Computed values

We ran harmonic transition-state theory on rev-vdW-DF2 on the reaction MoF6* + B* → MoF5* + BF* on Mo(110) precovered with 23.2 B per nm² (1.12 nm² cell) (remark: this method missed its lab check on clean surfaces' barriers; a ligand has nearly left the adsorbed molecule; the path's real top is probably higher; only an estimate, as no saddle converged) and found that its log10 of the backward rate constant in s⁻¹ (300 °C, per site at unit coverages) is -1.8.

We ran harmonic transition-state theory on optB88-vdW//rev-vdW-DF2 on the reaction Zr(N(CH3)2)3(Cp)* + H* → Zr(N(CH3)2)3* + CpH* on Al-terminated D023-ZrAl3(110) (remark: the same calculation in rev-vdW-DF2 missed its lab check on barriers; a lower path, on which other bonds change too, may exist) and found that its log10 of the backward rate constant in s⁻¹ (300 °C, per site at unit coverages) is -3.4.

When the reaction Ru(CH3C(O)CHC(CH2)O)(acac)2* → Ru(acac)2* + CH3C(O)CHC(CH2)O* on Ru(10-11) (acac: acetylacetonate) is calculated with harmonic transition-state theory on rev-vdW-DF2 (remark: this method missed its lab check on barriers), the log10 of the backward rate constant in s⁻¹ (300 °C, per site at unit coverages) is -2.6.

We ran harmonic transition-state theory on optB88-vdW//rev-vdW-DF2 on the elementary step N2H4* → NH2NH* + H* on Cl-covered Ir(111) with 7.8 preadsorbed Cl atoms per nm² (1.03 nm² of surface per periodic cell) (remark: the same calculation in rev-vdW-DF2 missed its lab check on clean surfaces' barriers; the barrier may be too high, as the path starts above the reactants' lowest state; the layer rearranges into a higher form than its reference, and a lower one may exist; the search may have missed a lower arrangement of the layer) and found that its log10 of the backward rate constant in s⁻¹ (300 °C, per site at unit coverages) is 6.2.

When loss of a C atom from CH3C* to the Si/Ti-terminated Ti5Si3(0001) surface, leaving CH3* + C* is calculated with harmonic transition-state theory on r2SCAN+rVV10//rev-vdW-DF2 (remark: the same calculation in rev-vdW-DF2 missed its lab check on barriers; run without spin, with rev-vdW-DF2's change with spin added; the program warned about an electronic state; an adsorbed atom has sunk below the surface; the barrier may be far too high, as the top wasn't joined to the reactant; no saddle, as the path falls straight to the products), the log10 of the backward rate constant in s⁻¹ (300 °C, per site at unit coverages) is -22.3.

When H transfer to the surface, SiH3OC(CH3)(CHC(CH3)(O))* → SiH2OC(CH3)(CHC(CH3)(O))* + H*, on Rh(100) is calculated with harmonic transition-state theory on RPBE//rev-vdW-DF2 (remark: it probably has a faster way to split; no saddle, as the path falls straight to the products; a reactant or product has no intact minimum; further bonds break past the saddle), the log10 of the backward rate constant in s⁻¹ (300 °C, per site at unit coverages) is -0.5.

We ran harmonic transition-state theory on RPBE//rev-vdW-DF2 on the reaction SiH3Cl* → SiH2Cl* + H* on Si-terminated MnP-type RhSi(011) (axes b < a < c) precovered with 4.4 CH2CHCH2 per nm² (1.58 nm² of surface per periodic cell) (remark: the layer rearranges into a higher form than its reference, and a lower one may exist; DFT didn't follow the whole path) and found that its log10 of the backward rate constant in s⁻¹ (300 °C, per site at unit coverages) is 1.3 and its log10 of the reaction probability per collision from the gas (300 °C, if the layer doesn't block it) is -17.1.

We ran harmonic transition-state theory on rev-vdW-DF2 on the reaction SiH2Cl2* → SiH2Cl* + Cl* on Si-terminated NbSi2(10-12) precovered with 13.7 Si per nm² (1.53 nm² cell) (remark: this method missed its lab check on clean surfaces' barriers; the surface itself rearranges; the layer has a lower arrangement that the search missed) and found that its log10 of the backward rate constant in s⁻¹ (300 °C, per site at unit coverages) is -1.3.

We ran harmonic transition-state theory on r2SCAN+rVV10//rev-vdW-DF2 on HI* → H* + I* on Si-terminated TaSi2(10-12) with 6.5 I/nm² preadsorbed (1.53 nm² of surface per periodic cell) (remark: the same calculation in rev-vdW-DF2 missed its lab check on clean surfaces' barriers; the surface itself rearranges; the barrier may be too high, as the path starts above the reactants' lowest state; the layer rearranges into a higher form than its reference, and a lower one may exist; the search may have missed a lower arrangement of the layer) and found that its log10 of the backward rate constant in s⁻¹ (300 °C, per site at unit coverages) is 4.6.

When the bond scission of adsorbed Al(CH3)3Cl that gives Al(CH3)3* and Cl* on nickel (111) is calculated with harmonic transition-state theory on optB88-vdW//rev-vdW-DF2 (remark: the same calculation in rev-vdW-DF2 missed its lab check on barriers; further bonds break past the saddle), the log10 of the backward rate constant in s⁻¹ (300 °C, per site at unit coverages) is 8.9.

When the reaction Si3H8* → SiH3SiH2* + SiH3* on Si-terminated CoSi2(111) whose surface already holds 6.3 CH2CHCH2 per nm² (1.12 nm² of surface per periodic cell) is calculated with harmonic transition-state theory on RPBE//rev-vdW-DF2 (remark: the surface itself rearranges; the layer rearranges into a higher form than its reference, and a lower one may exist; the search may have missed a lower arrangement of the layer; no saddle, and the path may rise further), the log10 of the backward rate constant in s⁻¹ (300 °C, per site at unit coverages) is 13.1.

We ran harmonic transition-state theory on RPBE//rev-vdW-DF2 on the reaction AlH2(hfac)* → AlH(hfac)* + H* on Cu(111) (hfac: hexafluoroacetylacetonate) (remark: the saddle is mainly another motion than the bond's breaking) and found that its log10 of the backward rate constant in s⁻¹ (300 °C, per site at unit coverages) is 10.7 and its log10 of the reaction probability per collision from the gas (300 °C) is -1.8.

When ring ligand detachment from adsorbed Ru(cyclo[CCHCHCHCHCH]) to form Ru* and cyclo[CCHCHCHCHCH]* on the mixed Al–Ru termination of RuAl(110) is calculated with harmonic transition-state theory on RPBE//rev-vdW-DF2 (remark: the saddle has no imaginary mode on a rigid slab), the log10 of the backward rate constant in s⁻¹ (300 °C, per site at unit coverages) is 9.1.

We ran harmonic transition-state theory on RPBE//rev-vdW-DF2 on cleavage of SiH3Cl* into SiH3* + Cl* on a tetragonal WSi2(112) slab terminated by Si and pre-covered by 4.8 CH3 per nm² (1.24 nm² of surface per periodic cell) (remark: the barrier may be too high, as the path starts above the reactants' lowest state; the surface itself rearranges; the layer rearranges into a higher form than its reference, and a lower one may exist; DFT didn't follow the whole path) and found that its log10 of the backward rate constant in s⁻¹ (300 °C, per site at unit coverages) is 3.1 and its log10 of the reaction probability per collision from the gas (300 °C, if the layer doesn't block it) is -26.2.

When CCHCC* → CCHC* + C* over the Si-terminated HfSi(210) surface, axes b < c < a is calculated with harmonic transition-state theory on rev-vdW-DF2 (remark: this method missed its lab check on barriers; the surface itself rearranges), the log10 of the backward rate constant in s⁻¹ (300 °C, per site at unit coverages) is 4.6.

When the reaction Hf(N(CH3)2)3(Cp)* → Hf(cyclo[CCHCHCHCH])(N(CH3)2)3* + H* on Hf/N-terminated HfN(100) is calculated with harmonic transition-state theory on RPBE//rev-vdW-DF2 (remark: an adsorbate's ring lies on the surface, and has nearly left its metal), the log10 of the backward rate constant in s⁻¹ (300 °C, per site at unit coverages) is -8.7.

When SiH2Cl2* dissociation to SiHCl2* + H* on the Co/Si termination of CoSi(100), EtCp-precovered at 1.9 nm⁻² (1.56 nm² of surface per periodic cell) is calculated with harmonic transition-state theory on optB88-vdW//rev-vdW-DF2 (remark: the same calculation in rev-vdW-DF2 missed its lab check on clean surfaces' barriers), the log10 of the backward rate constant in s⁻¹ (300 °C, per site at unit coverages) is 12.8 and the log10 of the reaction probability per collision from the gas (300 °C, if the layer doesn't block it) is 0.0.

When Cl abstraction by adsorbed Al(CH3CH(CH2)CH3)3 from CuCl* on Al/Cu-terminated η2-CuAl(001) (lattice axes ordered b < c < a), forming Al(CH3CH(CH2)CH3)3Cl* and Cu* is calculated with harmonic transition-state theory on RPBE//rev-vdW-DF2 (remark: only an estimate, as no saddle converged), the log10 of the backward rate constant in s⁻¹ (300 °C, per site at unit coverages) is -4.2.

When the reaction Ni(EtCp)* + H* → Ni* + EtCpH* on Al-terminated Ni2Al3(10-11) (EtCpH: 1-ethylcyclopentadiene) is calculated with harmonic transition-state theory on RPBE//rev-vdW-DF2 (remark: the surface itself rearranges; the saddle is only one stage's, and another may be higher; a lower minimum than the products' lies just after the saddle; DFT didn't follow the whole path), the log10 of the backward rate constant in s⁻¹ (300 °C, per site at unit coverages) is -3.2.

When cleavage of SiH3CH3* into SiH2CH3* + H* on a tetragonal MoSi2(112) slab terminated by Si and pre-covered by 1.8 C6H6 per nm² (1.65 nm² of surface per periodic cell) is calculated with harmonic transition-state theory on RPBE//rev-vdW-DF2 (remark: an adsorbed state may be short-lived), the log10 of the backward rate constant in s⁻¹ (300 °C, per site at unit coverages) is 2.7.

We ran harmonic transition-state theory on optB88-vdW//rev-vdW-DF2 on the reaction Pt(CH3)2(CO)2* + O* → Pt(CH2)(CH3)(CO)2* + OH* on the Pt(111) surface (remark: the same calculation in rev-vdW-DF2 missed its lab check on barriers; a bond is so stretched that an adsorbate may be little more than its pieces; a ligand is bound by another atom than usual) and found that its log10 of the backward rate constant in s⁻¹ (300 °C, per site at unit coverages) is -0.8.

When the reaction SiH3Cl* → SiH3* + Cl* on Ni/Si-terminated NiSi(111) precovered with 1.9 Me-amd per nm² (1.54 nm² cell, Me-amd: N,N'-dimethylacetamidinate) is calculated with harmonic transition-state theory on optB88-vdW//rev-vdW-DF2 (remark: the same calculation in rev-vdW-DF2 missed its lab check on clean surfaces' barriers; the layer rearranges into a higher form than its reference, and a lower one may exist; the saddle has no imaginary mode on a rigid slab; the search may have missed a lower arrangement of the layer; a lower path, on which other bonds change too, may exist; the barrier may be too low, as DFT didn't follow the whole path; getting through the layer probably has a higher barrier), the log10 of the backward rate constant in s⁻¹ (300 °C, per site at unit coverages) is -0.2.

When CCHCHCHCC* → CCHCHCHC* + C* over the Si-terminated TiSi(210) surface, axes b < c < a is calculated with harmonic transition-state theory on rev-vdW-DF2 (remark: this method missed its lab check on barriers; the surface itself rearranges), the log10 of the backward rate constant in s⁻¹ (300 °C, per site at unit coverages) is 8.1.

When the dissociation SiH2Cl2* → SiH2Cl* + Cl* on the Ni-terminated δ-Ni2Si(100) surface (axis setting b < a < c) precovered with 22.9 Ni atoms per nm² (1.05 nm² of surface per periodic cell) is calculated with harmonic transition-state theory on r2SCAN+rVV10//rev-vdW-DF2 (remark: the same calculation in rev-vdW-DF2 missed its lab check on clean surfaces' barriers; may include the slab's own magnetism; the path may rise further; only an estimate, as no saddle converged; further bonds break past the saddle), the log10 of the backward rate constant in s⁻¹ (300 °C, per site at unit coverages) is -8.9 and the log10 of the reaction probability per collision from the gas (300 °C) is 0.0.